CaLaAuTe3 [C2/m], 197Au Mössbauer spectrum
functional: r2SCAN+rVV10
Au quadrupole splitting: 1.13 mm/s
principal component of the electric field gradient at the gold site: 9.45 ×10²¹ V/m²
EFG asymmetry parameter η at the Au site: 0.89

trigonal ordered Sr0.5Ca0.5PdGa [P-3m1]
functional: r²SCAN
fraction of daylight transmitted by a 10-nm-thick film: 46 %

CrTeSe [P21/m]
functional: r2SCAN + SOC
orbital contribution to the Cr magnetic moment with spins oriented along [1 0 −0.07]: 0.001 Bohr magnetons
orbital contribution to the Te magnetic moment with spins oriented along [1 0 −0.07]: 0.004 Bohr magnetons
orbital contribution to the Se magnetic moment with spins oriented along [1 0 −0.07]: 0.007 Bohr magnetons
Cr orbital moment for magnetization along the b axis: 0.007 Bohr magnetons
Te orbital moment for magnetization along the b axis: 0.008 Bohr magnetons
Se orbital moment for magnetization along the b axis: 0.007 Bohr magnetons

Co2Pt2GeSi [P4mm]
functional: r2SCAN + SOC
orbital moment of Co for c-axis magnetisation: 0.028 Bohr magnetons
orbital moment of Si for c-axis magnetisation: 0.003 Bohr magnetons
Ge orbital moment for magnetization along the a axis: 0.004 Bohr magnetons
Si orbital moment for magnetization along the a axis: 0.002 Bohr magnetons